DFT results

- Si0.5Ge0.5(100), with OH on each dimer's Si and H on its Ge, on alternate sides of the row, Xe atom (no bond to the surface) of reacted XeF2 (split into Xe (with no bond to the surface), F (on Ge) and F (on Si)), coverage 0.82 per nm²: HSE06 ΔSCF on r2SCAN+rVV10 geometries (remark: its lab check passed, but had no case like this; one random arrangement of the alloy; other products may be lower) EB(Xe 3d5/2) (adsorbate-free surface E_vac = 0, calibrated to one experimental line) 675.34 eV